First-principles data

[ωB97M-V/SMD//B3LYP-D4] the aqueous cleavage of the Si-Ge bond of Si(SiH3)2(OH)-GeH3 (a cluster model of SiGe) by OH⁻, 3 further explicit waters, etchant at 1 mol/L, direct path with no adduct (remark: this method missed its lab check): relative Gibbs energy of the pre-reactive complex (25 °C, separated reactants as zero) = -17.0 kJ/mol, free energy of activation for step 1 (Si-Ge bond rupture with Si-O bond formation) relative to the separate reactants at 25 °C = 39.5 kJ/mol, free energy at 25 °C of the bond-cleaved intermediate with a new group on the centre, relative to the isolated reactants = -21.7 kJ/mol, ΔG(separated reactants → TS2) at 25 °C (H transfer) = -2.8 kJ/mol, ΔGPC relative to isolated reactants (T = 25 °C) = -82.4 kJ/mol
[LC-ωPBE-D3(BJ)/SMD//B3LYP-D4] hydrolysis of the Si-Si bond in Si(OH)3-SiH2OH (a cluster model of silicon) in aqueous solution, microsolvated by 3 additional waters, in pure water, associative channel (remark: this method missed its lab check): relative Gibbs energy of the pre-reactive complex (25 °C, separated reactants as zero) = 6.7 kJ/mol, G(first intermediate, adduct) − G(separated reactants) at 25 °C = 85.3 kJ/mol, Gibbs free energy change from the separated reactants to the second intermediate, an adduct, at 25 °C = 50.1 kJ/mol, Gibbs energy of the third transition state relative to the separated reactants (Si-Si breaks and H transfer, 25 °C) = 121.9 kJ/mol, free energy of the third intermediate, with the bond cleaved and a new group attached to the centre, with respect to the isolated reactants at 25 °C = 78.9 kJ/mol, Gibbs energy ΔG of the 3-fold H-transfer transition state TS4 referenced to the separate reactants at 25 °C = 86.7 kJ/mol
[LC-ωPBE-D3(BJ)/SMD//B3LYP-D4] aqueous cleavage of the Si-Cl bond of Si(OSiH3)2(OH)-Cl (a cluster model of SiO2 with leftover Cl) by water, microsolvated by 3 additional waters, in pure water, associative channel (remark: this method missed its lab check): relative Gibbs energy of the pre-reactive complex (25 °C, separated reactants as zero) = 11.1 kJ/mol, activation free energy from the separated reactants to the first transition state (Si–O bond formation) at 25 °C = 47.6 kJ/mol, ΔG of the adduct intermediate with respect to the separate reactants at 25 °C = 30.0 kJ/mol, ΔG_TS2 (Si-Cl breaking + 2 H transfers, T = 25 °C, relative to the free reactants) = 32.5 kJ/mol, ΔGPC relative to isolated reactants (T = 25 °C) = -19.0 kJ/mol
[PBE0-D3(BJ)/SMD//B3LYP-D4] the aqueous oxidation of the Si-H bond of Si(SiH3)(OH)2-H (a cluster model of silicon) by peracetic acid, 3 further explicit waters, etchant at 1 mol/L, multistep oxidation (remark: this method missed its lab check): relative Gibbs energy of the pre-reactive complex (25 °C, separated reactants as zero) = 10.5 kJ/mol, G(TS1) − ΣG(isolated reactants) at 25 °C (Si–O bond formation and 3 H transfers) = 63.9 kJ/mol, G(first intermediate, adduct) − G(separated reactants) at 25 °C = 50.3 kJ/mol, Gibbs free energy change from the separated reactants to the second intermediate, an adduct, at 25 °C = 36.7 kJ/mol, Gibbs energy of the third transition state relative to the separated reactants (H-O forms, Si-H breaks, O-O breaks and 3 H transfers, 25 °C) = 84.0 kJ/mol, ΔGPC relative to isolated reactants (T = 25 °C) = -437.9 kJ/mol
[PBE0-D3(BJ)/SMD//B3LYP-D4] aqueous cleavage of the Si-H bond of SiH-H on an edge of a ten-atom cage cut from silicon and capped with H, as on a (100) face (a cluster model of silicon) by OH⁻, associative pathway, 3 additional explicit waters, etchant concentration 1 mol/L (remark: this method missed its lab check): relative Gibbs energy of the pre-reactive complex (25 °C, separated reactants as zero) = 29.3 kJ/mol, activation free energy from the separated reactants to the first transition state (Si–O bond formation) at 25 °C = 58.8 kJ/mol, G(first intermediate, adduct) − G(separated reactants) at 25 °C = 27.4 kJ/mol, free energy of the second transition state (Si–H bond breaking) relative to the isolated reactants at 25 °C = 68.6 kJ/mol, free energy of intermediate 2, with the bond cleaved and a new group on the centre, relative to the isolated reactants at 25 °C = 48.1 kJ/mol, ΔGPC relative to isolated reactants (T = 25 °C) = -54.4 kJ/mol
[ωB97M-V/SMD//B3LYP-D4] aqueous cleavage of the Si-N bond of Si(NH2)3-N(SiH3)2 (a cluster model of silicon nitride) by NH2OH (by its O), associative pathway, 3 additional explicit waters, etchant concentration 1 mol/L (remark: this method missed its lab check): relative Gibbs energy of the pre-reactive complex (25 °C, separated reactants as zero) = 21.1 kJ/mol, activation free energy from the separated reactants to the first transition state (Si–O bond formation) at 25 °C = 71.5 kJ/mol, G(first intermediate, adduct) − G(separated reactants) at 25 °C = 3.1 kJ/mol, ΔG(separated reactants → TS2) at 25 °C (H transfer) = 34.4 kJ/mol, Gibbs free energy change from the separated reactants to the second intermediate, an adduct, at 25 °C = 33.0 kJ/mol, ΔG(isolated reactants → TS3) at 25 °C with the Si-O bond forming in TS3 = 68.1 kJ/mol
[PBE0-D3(BJ)/SMD//B3LYP-D4] aqueous etch step in which water breaks the Si-H bond of SiGe (modeled as the cluster Si(GeH3)(SiH3)2-H), microsolvated by 3 additional waters, in pure water, associative channel (remark: this method missed its lab check): relative Gibbs energy of the pre-reactive complex (25 °C, separated reactants as zero) = 22.4 kJ/mol, ΔG of the adduct intermediate with respect to the separate reactants at 25 °C = 111.8 kJ/mol, ΔG(separated reactants → TS2) at 25 °C (2 H transfers with Si–H bond breaking) = 127.8 kJ/mol, ΔGPC relative to isolated reactants (T = 25 °C) = -16.4 kJ/mol
[r2SCAN-D4/SMD//B3LYP-D4] aqueous reaction Si(NH2)2F-N(SiH3)2 + OH⁻ (Si–N scission, SiN_x cluster model), associative pathway, 3 additional explicit waters, etchant concentration 1 mol/L (remark: this method missed its lab check): relative Gibbs energy of the pre-reactive complex (25 °C, separated reactants as zero) = 30.6 kJ/mol, G(TS1) − G(separated reactants) for Si–O bond formation with H transfer at 25 °C = 47.5 kJ/mol, ΔG of the adduct intermediate with respect to the separate reactants at 25 °C = -9.5 kJ/mol, free energy of the second transition state (Si–N bond breaking) relative to the isolated reactants at 25 °C = 33.1 kJ/mol, ΔGPC relative to isolated reactants (T = 25 °C) = -35.6 kJ/mol
[r2SCAN-D4/SMD//B3LYP-D4] aqueous reaction Si(NH2)3-N(SiH3)2 + OH⁻ (Si–N scission, SiN_x cluster model), associative pathway, 3 additional explicit waters, etchant concentration 1 mol/L (remark: this method missed its lab check): relative Gibbs energy of the pre-reactive complex (25 °C, separated reactants as zero) = 27.7 kJ/mol, activation free energy from the separated reactants to the first transition state (Si–O bond formation) at 25 °C = 58.4 kJ/mol, ΔG of the adduct intermediate with respect to the separate reactants at 25 °C = 32.4 kJ/mol, free energy of the second transition state (Si–N bond breaking) relative to the isolated reactants at 25 °C = 50.8 kJ/mol, ΔGPC relative to isolated reactants (T = 25 °C) = -28.3 kJ/mol
[ωB97M-V/C-PCM//B3LYP-D4] aqueous cleavage of the Si-O bond of Si(OH)-O at a bridgehead of the cage Si(OSiH2O)3SiH (a cluster model of SiO2) by HF, associative pathway, 3 additional explicit waters, etchant concentration 1 mol/L (remark: this method missed its lab check): relative Gibbs energy of the pre-reactive complex (25 °C, separated reactants as zero) = 29.4 kJ/mol, G(TS1) − G(separated reactants) for Si–F bond formation with H transfer at 25 °C = 67.0 kJ/mol, ΔG of the adduct intermediate with respect to the separate reactants at 25 °C = 57.9 kJ/mol, ΔGPC relative to isolated reactants (T = 25 °C) = 4.0 kJ/mol
[LC-ωPBE-D3(BJ)/SMD//B3LYP-D4] H3O⁺-mediated Si–O bond hydrolysis in Si(CH3)(OH)2–OSiH3 (low-k SiCOH cluster model) in aqueous solution, associative pathway, 3 additional explicit waters, etchant concentration 1 mol/L (remark: this method missed its lab check; probably too high, as the hydronium must stay beside the bond): relative Gibbs energy of the pre-reactive complex (25 °C, separated reactants as zero) = 32.1 kJ/mol, G(TS1) − ΣG(isolated reactants) at 25 °C (Si–O bond formation and 2 H transfers) = 88.0 kJ/mol, ΔG of the adduct intermediate with respect to the separate reactants at 25 °C = 87.9 kJ/mol, Gibbs free energy of TS2 (Si–O bond cleavage with H transfer) relative to the separated reactants at 25 °C = 88.7 kJ/mol, ΔGPC relative to isolated reactants (T = 25 °C) = 45.5 kJ/mol
[r2SCAN-D4/SMD//B3LYP-D4] hydrolysis of the Si–C bond in Si(OH)3-CH2SiH3 (a cluster model of SiC or SiCO) by water in aqueous solution, microsolvated by 3 additional waters, in pure water, associative channel (remark: this method missed its lab check): relative Gibbs energy of the pre-reactive complex (25 °C, separated reactants as zero) = 6.9 kJ/mol, ΔG of the adduct intermediate with respect to the separate reactants at 25 °C = 96.7 kJ/mol, Gibbs energy at 25 °C of the second activated complex (Si–C bond scission and 2 hydrogen transfers) taking the separated reactants as zero = 166.6 kJ/mol, ΔGPC relative to isolated reactants (T = 25 °C) = -74.8 kJ/mol